{"compound": "Bi4Sb3Te", "space_group": "Pm", "method": "r2SCAN+rVV10", "atomic volume [Å3/atom]": 32.5}
{"compound": "YRuCu", "space_group": "Imma", "method": "r2SCAN", "phonon-limited resistivity at 300 K along the most conductive direction (r2SCAN) [μΩ-cm]": 15.76}
{"compound": "wolframite indium tantalate", "method": "TASK", "calculated energy gap [eV]": 4.99}
{"compound": "CaPtP", "space_group": "P6_3/mmc", "method": "r2SCAN+rVV10, with independent particles", "extinction coefficient k of the film at 193 nm": 1.51, "film refractive index at 193 nm": 1.81}
{"compound": "triclinic perovskite bismuth nickelate", "method": "r2SCAN+U", "density [g/cm³]": 8.87, "energy relative to competing phases [meV/atom]": 26}
{"compound": "HgTe (mercury telluride)", "space_group": "F-43m", "method": "PBEsol", "net magnetic moment μ [μB per atom]": 0.00}
{"compound": "Bi2OSe2", "space_group": "P4/nmm", "method": "derived from AMSET without the carriers' screening of phonons (r2SCAN's bands fitted to HSE06's, with spin-orbit coupling), and from the phonons' Boltzmann equation (r2SCAN+rVV10)", "peak p-type ZT at 600 K with the lattice thermal conductivity scaled from 300 K": 0.73}
{"compound": "MgZn2P2", "space_group": "P-3m1", "method": "r2SCAN+rVV10", "bulk elastic modulus [GPa]": 82}
{"compound": "ordered Mg0.4Zn0.6Se(42-1) slab", "space_group": "C2", "method": "r2SCAN", "γ_surf [J m-2]": 0.47}
{"compound": "PrNdSb2", "space_group": "R-3m", "method": "rev-vdW-DF2", "ΔEf [eV atom⁻¹]": -1.22}
{"compound": "ZnIn4P4S", "space_group": "R3m", "method": "HSE06", "calculated Eg^dir [eV]": 1.38, "calculated energy gap including spin-orbit interaction [eV]": 1.33}
{"compound": "Hf2ZrAlN(130) slab", "space_group": "Cmcm", "method": "r2SCAN", "WF [eV]": 3.85}